Simulation summary

Calculations on cubic CoSe2 [Pa-3] with r2SCAN+SOC yield a spin magnetization of 0.23 T.